Simulation summary

Compound & Case & Theory & Remark & Result \\
\hline
unsupported 8-cation-layer (011) slab cleaved from ferroelectric o-HfO2 (Pca21) & polar axis ∥ c, biaxial strain ε = -1.5%, uncapped, P+ and P− faces as in the as-cut film & r2SCAN+rVV10 & not checked against measurements; the film left that phase as it relaxed, and what it became depends on the search & spacing between cation layers 7 and 8 (counted from the polarization's positive face) 1.176 Å \\
unsupported 12-cation-layer (101) slab cleaved from ferroelectric o-Hf0.5Zr0.5O2 (Pca21) & P along c, Hf and Zr ordered on alternate planes, F⁻ adsorption on the positive side and F-for-O substitution on the negative side, 1 of each per 37 Å² & r2SCAN+rVV10 & not checked against measurements & spacing between cation layers 7 and 8 (counted from the polarization's positive face) 1.812 Å; spacing between cation layers 8 and 9 (counted from the polarization's positive face) 1.829 Å; spacing between cation layers 9 and 10 (counted from the polarization's positive face) 1.788 Å; spacing between cation layers 10 and 11 (counted from the polarization's positive face) 1.915 Å; spacing between cation layers 11 and 12 (counted from the polarization's positive face) 1.651 Å \\